cubic AgS2 [Pa-3]
functional: DFT-PBEsol
calculated band gap Eg: 0.00 eV

L11 PtCu, Au-for-Pt substitution, on 1 of 16 sublattice sites
functional: DFT-r2SCAN
remark: doubtful
substitution energy: 0.47 eV

Heusler ZrAu2In, Zn-for-Au substitution, on 1 of 16 sublattice sites
functional: r2SCAN+D3(BJ)-ATM
remark: doubtful
substitution energy: 0.98 eV

triclinic Mo2NiAl9 [P1]
functional: r2SCAN+rVV10
DOS near EF (about ±0.4 eV): 0.437 states/eV per atom